silica (SiO2) in I-4, (1 1 0) surface, film thickness 6.3 Å
functional: PBE0@PBE
valence band maximum below the vacuum level: 9.9 eV
observed: SiO2 (amorphous): ionisation energy 9.4 eV

zinc-blende ZnSe in F-43m, (110) surface, 6.1 Å film
functional: HSE06
valence band maximum below the vacuum level: 6.3 eV
observed: ionisation energy 6.82 eV ((110) face, photothreshold)

MgCdSe2(11-20) in P3m1, film thickness 6.5 Å
functional: PBE+D3
valence band maximum below the vacuum level: 6.0 eV

boron subarsenide (B6As), (0001) surface, film thickness 7.9 Å
functional: PBEsol
valence band maximum below the vacuum level: 5.6 eV

MgPbO2 in P4mm, two-dimensional structure, 4 monolayers
functional: HSE06@PBE
remark: doubtful
valence band maximum below the vacuum level: 5.1 eV

Tl4O3 in P21/m, two-dimensional structure, 2 monolayers
functional: rev-vdW-DF2
valence band maximum below the vacuum level: 4.7 eV

LiAgCl2 in R3m, (11-20) surface, 6.0 Å film
functional: r2SCAN
valence band maximum below the vacuum level: 6.6 eV

Al2AsP(11-20) in P3m1, film thickness 7.9 Å
functional: HSE06@PBE
valence band maximum below the vacuum level: 6.1 eV